Calculated properties

Crystal & System & Functional & Remark & Result \\
\hline
(131) twin boundary of C54 TiSi2 with an interstitial N atom & 0.73 nm² of boundary area per solute atom, cell axes in order of increasing length a, b, c & DFT-PBEsol & not checked against measurements & Rice-Wang change in the work of separation per solute atom (negative if embrittling) (solute at its most stable site on either fracture surface) -1.04 eV \\
Cu at the Mo Σ3 (111) symmetric tilt GB with [1-10] tilt axis (bcc) & solute coverage of one atom per 0.69 nm² & DFT-r2SCAN & only its sign was checked against measurements & Rice-Wang change in the work of separation per solute atom (negative if embrittling) (solute left where the cleavage finds it) -0.14 eV; change in the work of separation per area (solute left where the cleavage finds it) -0.03 J/m² \\